DFT results

trigonal Ga2BP3 [P3m1] (-2.25% biaxial strain in the (0001) plane, other dimensions held) was studied in WC+SOC, where its calculated bandgap energy equals 0.54 eV.
Within DFT-PBEsol, orthorhombic TiPdCu2 [Pmmn] is found to have an E_form of -0.33 eV per atom.
HfZrSnSe6 [P312] was studied in DFT (LDA) (remark: doubtful: it includes the strain energy of another functional's geometry), where its E_form equals -0.93 eV per atom.
tetragonal TiTa2N [P4/nmm] was studied in DFT-r2SCAN, where its E_form equals -0.88 eV per atom.
cubic Cs2RbSbF6 [Fm-3m] was studied in SOGGA (remark: without LO-TO splitting), where its highest Γ-point phonon frequency equals 458 cm-1.
trigonal HfSn2Te6 [P-3m1] (-1% biaxial strain in the (0001) plane) was studied in HSE06+D3(BJ), where its N(E) within ~0.2 eV of EF equals 0.203 states/eV per atom, its total energy per atom referenced to zero strain equals 1.627 meV per atom and its average in-plane stress (tensile positive) equals -0.805 GPa.
tetragonal IrPt4 [I4/m] was studied in N12, where its calculated bandgap energy equals 0.00 eV.
Within MEAM (force field), B2 PdCu [Pm-3m] (-1% biaxial strain in the (111) plane) is found to have a total energy per atom referenced to zero strain of 2.376 meV per atom and an average in-plane stress (tensile positive) of -3.006 GPa.
rhombohedral Mg2Pb2SnS5 [R3m] was studied in DFT-HSE06, where its E_form equals -0.87 eV per atom.
Ta3Mn [Cmmm] was studied in DFT-PBEsol (remark: without LO-TO splitting), where its highest Γ-point phonon frequency equals 249 cm-1.
Within PET-OMat-S (machine-learned potential), monoclinic Y4GaPS2 [P2/m] is found to have an incompressibility of 76 GPa.
Within DFT-r2SCAN, rhombohedral ordered In1.5Ga0.5S1.5Se1.5 [R3] is found to have a lowest optical phonon frequency at Γ (imaginary shown as negative) of 52.21 cm-1.
orthorhombic VTa2NbC4 [Pmmm] was studied in PBEsol+DMFT, where its maximum long-time d-shell magnetic moment in the paramagnetic phase equals 0.270 μB, its largest unscreened (instantaneous) d-shell local moment equals 1.788 μB and its ratio of the quasiparticle effective mass to the band mass equals 1.160.
Within DFT-PBEsol, cubic ZnGa7 [Fm-3m] is found to have a lowest optical phonon frequency at Γ (imaginary shown as negative) of 26.71 cm-1.
orthorhombic Ga2AlPSb2 [Imm2] was studied in DFT-r2SCAN, where its calculated bandgap energy equals 0.58 eV.
trigonal Rb2AgRhH6 [P-3m1] (-4.5% biaxial strain in the (0001) plane, other dimensions held) was studied in HSE12s, where its calculated direct band gap equals 3.494 eV.